DFT results

Task: estimate the DFT (PBEsol) result for Heusler TiFe2Sn [Fm-3m] (+1.8% shear strain between [001] and [110]).
Answer: density of states within about 0.2 eV of the Fermi level 0.261 states/eV per atom, mean Fermi velocity 1.534 10⁵ m/s, energy relative to the unstrained cell 1.592 meV/atom and shear stress 2.135 GPa